Computed values

With GGA-PBEsol, we obtain for Nb2Fe in I4/mmm a ΔEf of -0.01 eV atom⁻¹.